formula  symmetry  system  functional  remark  result
α-Ga2O3  R-3c  As on O's site, charge +5, As relaxed off the site, like an interstitial beside a vacancy  DFT (r2SCAN)  -  d(As–Ga) for the 4th closest Ga atom among the neighbours of As and of its initial site 3.07 Å
a-InGaZnO (In:Ga:Zn = 3:2:1)  -  Ga atom (bonded to 4 O; 3.83 Å from the defect) at interstitial H (charge -1; as a hydroxyl; nearest metals In at 2.5 Å, In at 2.6 Å, Ga at 2.6 Å, In at 2.6 Å and In at 2.8 Å)  HSE06 on r2SCAN geometries  such values missed their lab check; a learned potential made the glass; it may ionize in a larger cell; metals trap two of the electrons, and in HSE06 such forms are almost never as stable as charge +1  ⁷¹Ga quadrupole coupling constant (C_Q) 23.3 MHz
an S vacancy with added 2 H near the interface of amorphous SiO2 on monolayer MoS2  -  1.5 Å into the monolayer MoS2 from interface 1  TASK  one site in one model; one charge is only metastable; includes a wider rearrangement of the stack; the same calculation in HSE06 missed its lab check  (-1/-2) charge transition level above the VBM of monolayer MoS2 2.31 eV
hydroxylated (1-102) surface of α-Al2O3, with 4.1 terminal and 4.1 bridging OH per square nanometre  -  ordered monolayer of the aminosilane C22H49NSi (O-H* + R-SiMe2(NMe2) → O-SiMe2R* + HNMe2, R = octadecyl), 2.74 × 10¹⁴ molecules/cm², 2 per cell  rev-vdW-DF2  this kind of calculation missed its lab check  film thickness from the topmost atom of the uncoated substrate to the topmost atom of the monolayer, ignoring hydrogen 14.4 Å
Si(100)-(2×1):F with one F per dimer Si atom  -  one impact of a neutral 50 eV Ar atom, angle of incidence 75° (normal = 0°), 0.63 Å from F 1.5 Å above the top and 1.83 Å from F 1.5 Å above the top, 0 K, depth below the topmost host atom, negative for positions above it  r2SCAN molecular dynamics  one trajectory, not a mean  substrate kinetic energy Ek at 0.8 fs 0.00 eV; substrate kinetic energy Ek at 5 fs 0.00 eV; substrate kinetic energy Ek at 9.2 fs 0.00 eV; substrate kinetic energy Ek at 13.4 fs 0.00 eV; substrate kinetic energy Ek at 17.6 fs 0.00 eV; substrate kinetic energy Ek at 21.7 fs 0.00 eV
monoclinic hafnium dioxide  -  complex of W replacing Hf and Al replacing Hf, charge -1, spin 1, about C1 symmetry, nucleus: Hf with 7 O at 2.03 to 2.26 Å, 3.57 Å from the atom with the most spin  r2SCAN on HSE06 geometries  -  net unpaired spin inside the atomic Voronoi polyhedron 0.004 electrons
β-Si3N4(0001) covered with OH (6.0 nm⁻²) and NH (6.0 nm⁻²)  -  band of the symmetric C-H stretch of CH3 bonded to Si (3 modes per cell) at the reacting site after the step O-H* + SiMe3(NMe2) → O-SiMe3* + HNMe2, lateral cell size 1.5 nm²  r2SCAN+rVV10  such values missed their lab check in r2SCAN+rVV10; the product may have lower forms  intensity-weighted harmonic frequency ΣI_iω_i/ΣI_i 3006 cm^-1; anharmonicity-corrected wavenumber (Morse model) 2879 cm^-1; harmonic frequency of the deuterated isotopologue (D replacing H) 2161 cm^-1
gas-phase dissociation YCp2H → YCp2 + H  -  -  B2GP-PLYP-D3(BJ)//ωB97X-D3(BJ)  not checked against measurements  energy required to break the bond at T = 0 K 3.13 eV
dissociation of adsorbed Si3H8 into adsorbed SiH3SiHSiH3 and H on the I-covered, Si-terminated TaSi2(10-12) surface (6.5 I nm⁻²)  -  simulation cell of 1.53 nm² in the surface plane  r2SCAN+rVV10//rev-vdW-DF2  not checked against measurements; the surface itself rearranges; an adsorbed state may be short-lived; it may split as it lands; the layer rearranges into a higher form than its reference, and a lower one may exist; an adsorbate has partly split; the search may have missed a lower arrangement of the layer  reaction energy with each species adsorbed separately 0.89 eV
Sn  I41/amd  white-tin-type structure, in tension along [001], other stresses relaxed  DFT (r2SCAN)  past the first instability in r2SCAN  E_strain at tensile strain ε = 20% 102.6 meV/atom
gas-phase ligand exchange MoHCp(CO)3 + Al(CH3)3 → Mo(CH3)Cp(CO)3 + AlH(CH3)2  -  -  ωB97X-D3(BJ)  -  activation entropy at 298 K and 1 bar relative to the separated reactants on the singlet surface -196.1 J/(mol K); ΔZPE‡ (singlet, relative to separated reactants) 5.2 kJ/mol
indium(III) phosphide (InP)  F-43m  ordered substitutional alloy with S occupying 1/8 of the P sites, cell formula In8P7S, SG F-43m, charge 0, tensile axis [111], other σij = 0  DFT (r2SCAN)  -  lateral strain in the [1-10] direction at 13.8% elongation -2.7 %; lateral strain in the [1-10] direction at 14.4% elongation -2.7 %; lateral strain in the [1-10] direction at 14.7% elongation -2.7 %; lateral strain in the [1-10] direction at 15% elongation -2.7 %
the reaction CHCHCCHCHC* → CHCHCCH* + CHC* on Rh(100)  -  -  optB88-vdW//rev-vdW-DF2  the same calculation in rev-vdW-DF2 missed its lab check  barrier height from the adsorbed reactant to the transition state 1.10 eV
one adsorbed Ti atom on a (110)-oriented Cu substrate compressed by 3% along both in-plane directions  -  -  transition-state theory on PBEsol with r2SCAN+rVV10's prefactor  not checked against measurements; the adatom is metastable, as it's lower once it enters or rearranges the surface  jump rate per path in the next-easiest direction after the easiest at 25 °C 2e-17 s⁻¹; jump rate per path in the next-easiest direction after the easiest at 100 °C 1.6e-11 s⁻¹; jump rate per path in the next-easiest direction after the easiest at 250 °C 9.2e-05 s⁻¹; jump rate per path in the next-easiest direction after the easiest at 400 °C 0.50 s⁻¹
gaseous BMe2(CH2Ph)  -  name: (benzyl)dimethylborane  ωB97M-V without VV10//ωB97X-D3(BJ)  not checked against measurements  mean static electronic polarizability volume α′ 18.0 Å^3
Sb atom occupying an Pd site in amorphous Pd80Si20  -  averaged over sites  DFT (r2SCAN)  a learned potential made the glass  Sb Bader charge 0.56 e; V_Bader(Sb) 17.6 Å^3; Sb magnetic moment 0 Bohr magnetons; shortest interatomic distance from Sb 2.63 Å